Computed values

RhFe₃ (R-3m) by DFT-LDA → net magnetization 1.99 Bohr magnetons per atom [measured: Fe0.75Rh0.25 (alloy): saturation moment per atom = 2.39 μB (0 K)]
3R-WS2 (R3m) by HSE06@PBE → theoretical E_g 1.48 eV [measured: optical gap = 2.07 eV (3R)]